First-principles data

Crystal, System, Functional, Remark, E_TS vs. neutral site + free H atom [eV]
O vacancy near the interface of SiO2 on polar Al0.25Ga0.75N surfaces, "5.9 Å into the amorphous SiO2 from interface 1, the metal face, (0001), of Al0.25Ga0.75N against SiO2, total charge 0, reaction: among the atoms of Si-Si + a free H atom, a step that forms Si-H", HSE06, one path at one site in one model; a more direct path may be much lower; a doubtful saddle; no saddle lies above both ends; not checked against measurements, 0.12